Calculated properties

- tetragonal BiY₂O₂ in I4/mmm, No. 139, under biaxial strain of -0.75% in the (001) plane: GGA-PBEsol volume per atom 19.4 Å³/atom
- hexagonal MoZrTe₄ in P6̄m2, No. 187, +4.5% biaxial (0001) strain at constant perpendicular cell length: rev-vdW-DF2 strain energy Es 38.25 meV per atom, mean in-plane stress (negative in compression) 4.661 GPa